lithium niobite (P6<sub>3</sub>/mmc, #194) ([11-20] axis strained uniaxially by -2%) was studied in AM05, where its average high-frequency dielectric constant equals 8.448 and its mean long-wavelength refractive index equals 2.907.

lithium triniobate (Cm, #8) was studied in DFT (PBEsol), where its average high-frequency dielectric constant equals 4.953 and its mean long-wavelength refractive index equals 2.225.

Within DFT-LDA, NaKPdC<sub>2</sub> (P3m1, #156) (remark: doubtful) is found to have an average high-frequency dielectric constant of 6.585 and a mean long-wavelength refractive index of 2.566.

PbCd2Se3 (Imm2) was studied in r2SCAN meta-GGA, where its average high-frequency dielectric constant equals 6.650 and its mean long-wavelength refractive index equals 2.579.

Al<sub>2</sub>ZrO<sub>5</sub> (Cmcm, #63) was studied in r2SCAN+D3(BJ), where its average high-frequency dielectric constant equals 3.441 and its mean long-wavelength refractive index equals 1.855.

Within r2SCAN meta-GGA, Ca<sub>3</sub>MgC<sub>8</sub> (Immm, #71) is found to have an average high-frequency dielectric constant of 3.573 and a mean long-wavelength refractive index of 1.890.

C<sub>2</sub>I<sub>4</sub>S<sub>2</sub> (P2<sub>1</sub>/c, #14) was studied in r2SCAN+D3(BJ), where its average high-frequency dielectric constant equals 5.163 and its mean long-wavelength refractive index equals 2.272.

Within HLE16, chalcopyrite AgAlSe2 (I-42d) (at 0.5 GPa) is found to have an average high-frequency dielectric constant of 4.895 and a mean long-wavelength refractive index of 2.212. Measurements on AgAlSe2 (chalcopyrite, I-42d) at ambient pressure find a refractive index of 2.47.

Within DFT (PBEsol), HfAuIn (F-43m, #216) (remark: doubtful) is found to have an average high-frequency dielectric constant of 21.33, a mean phonon thermal conductivity κ<sub>ph</sub> at a temperature of 300 K of 12.96 W/(m·K), a directionally averaged lattice thermal conductivity at 300 K without isotope scattering of 13.01 W/(m·K) and a mean long-wavelength refractive index of 4.618.

AuGaSnS<sub>4</sub> (I-4, #82) was studied in r2SCAN meta-GGA (remark: doubtful), where its average high-frequency dielectric constant equals 7.370 and its mean long-wavelength refractive index equals 2.715.

ScZnPO (R-3m, #166) was studied in r2SCAN meta-GGA (remark: doubtful), where its average high-frequency dielectric constant equals 9.357 and its mean long-wavelength refractive index equals 3.059.

Within DFT (PBEsol), MgCd<sub>2</sub>ZnTe<sub>4</sub> (R3m, #160) (remark: doubtful) is found to have an average high-frequency dielectric constant of 8.030 and a mean long-wavelength refractive index of 2.834.

Within r2SCAN meta-GGA, LuScAu<sub>2</sub>O<sub>6</sub> (P2/m, #10) (using the ScGaAu<sub>2</sub>O<sub>6</sub> cell parameters) (remark: doubtful) is found to have an average high-frequency dielectric constant of 6.176 and a mean long-wavelength refractive index of 2.485.

SrGa<sub>2</sub>S<sub>2</sub>Se<sub>2</sub> (Cccm, #66) was studied in DFT (PBEsol), where its average high-frequency dielectric constant equals 6.113 and its mean long-wavelength refractive index equals 2.472.

Within r2SCAN meta-GGA, K<sub>2</sub>InGaH<sub>4</sub> (Amm2, #38) (remark: doubtful: two programs disagree under PBEsol) is found to have an average high-frequency dielectric constant of 5.418 and a mean long-wavelength refractive index of 2.328.

Within PBEsol+D3(BJ), K2NiF4-type calcium orthosilicate ([110] axis strained uniaxially by +2.4%) is found to have an average high-frequency dielectric constant of 3.797 and a mean long-wavelength refractive index of 1.949. When unstrained Ca2SiO4 (larnite) is measured, the refractive index is 1.715 (at 589 nm, single tabulated value).

CuGaCl<sub>4</sub> (I-4, #82) was studied in DFT-LDA, where its average high-frequency dielectric constant equals 3.403, its mean long-wavelength refractive index equals 1.845 and its birefringence n<sub>∥</sub> − n<sub>⊥</sub> relative to the optic axis equals 0.082.

MgCd<sub>3</sub>S<sub>2</sub>Se<sub>2</sub> (R3m, #160) (P = 1.5 GPa) was studied in r2SCAN+D3(BJ)-ATM, where its average high-frequency dielectric constant equals 5.435 and its mean long-wavelength refractive index equals 2.331.

Tl<sub>3</sub>OCl (C2/m, #12) was studied in r2SCAN meta-GGA (remark: doubtful), where its average high-frequency dielectric constant equals 8.632 and its mean long-wavelength refractive index equals 2.938.

Within DFT (PBEsol), B1 aluminium nitride is found to have an average high-frequency dielectric constant of 5.154, a mean phonon thermal conductivity κ<sub>ph</sub> at a temperature of 300 K of 77.72 W/(m·K), a directionally averaged lattice thermal conductivity at 300 K without isotope scattering of 77.79 W/(m·K), a mean long-wavelength refractive index of 2.270 and a birefringence n<sub>∥</sub> − n<sub>⊥</sub> relative to the optic axis of 0.000. In experiments on AlN (P63mc), the electronic permittivity is 4.6 and the refractive index is 2.15 (infrared). In experiments on AlN (wurtzite, P63mc), the thermal conductivity is 180 W/(m K) (ceramic).

BaSrAuSb (F-43m, #216) was studied in DFT (PBEsol) (remark: doubtful), where its average high-frequency dielectric constant equals 23.14 and its mean long-wavelength refractive index equals 4.810.

NaIn<sub>2</sub>GaI<sub>4</sub> (P2/m, #10) was studied in DFT (PBEsol) (remark: doubtful), where its average high-frequency dielectric constant equals 7.254 and its mean long-wavelength refractive index equals 2.693.

Al<sub>3</sub>BAs<sub>4</sub> (Pmm2, #25) was studied in DFT (PBEsol) (remark: doubtful), where its average high-frequency dielectric constant equals 10.75 and its mean long-wavelength refractive index equals 3.279.

Mg<sub>5</sub>CdHfO<sub>8</sub> (Immm, #71) was studied in r2SCAN meta-GGA, where its average high-frequency dielectric constant equals 3.381 and its mean long-wavelength refractive index equals 1.839.

Within r2SCAN meta-GGA, RbCsAg<sub>4</sub>P<sub>2</sub> (I-4m2, #119) (remark: doubtful) is found to have an average high-frequency dielectric constant of 7.154 and a mean long-wavelength refractive index of 2.675.

NaMg<sub>4</sub>SbBi<sub>2</sub> (P4/mmm, #123) was studied in r2SCAN meta-GGA (remark: doubtful), where its average high-frequency dielectric constant equals 10.16 and its mean long-wavelength refractive index equals 3.187.

Within DFT (PBEsol), BaZrO3 (R-3) is found to have an average high-frequency dielectric constant of 4.284, a mean long-wavelength refractive index of 2.070 and a birefringence n<sub>∥</sub> − n<sub>⊥</sub> relative to the optic axis of -0.081. In the lab, BaZrO3 (Pm-3m) shows an electronic permittivity of 4.

Li<sub>2</sub>YSbTe<sub>2</sub>Se<sub>2</sub> (P2/m, #10) was studied in DFT (PBEsol) (remark: doubtful), where its average high-frequency dielectric constant equals 11.37 and its mean long-wavelength refractive index equals 3.372.

Within DFT (PBEsol), ordered PbSe<sub>0.2</sub>Te<sub>0.8</sub> (C2/m, #12) (remark: doubtful) is found to have an average high-frequency dielectric constant of 28.98 and a mean long-wavelength refractive index of 5.383.

Be<sub>3</sub>HgTe<sub>4</sub> (P-43m, #215) (-3% isotropic strain within the (110) plane) was studied in DFT-LDA (remark: doubtful), where its average high-frequency dielectric constant equals 9.510 and its mean long-wavelength refractive index equals 3.084.

Within DFT (PBEsol), Ag2HgI4 (P-42m) (remark: doubtful) is found to have an average high-frequency dielectric constant of 6.024 and a mean long-wavelength refractive index of 2.454.

BaAlGaB<sub>2</sub>O<sub>7</sub> (R3, #146) was studied in r2SCAN meta-GGA, where its average high-frequency dielectric constant equals 2.479, its mean long-wavelength refractive index equals 1.575 and its birefringence n<sub>∥</sub> − n<sub>⊥</sub> relative to the optic axis equals -0.065.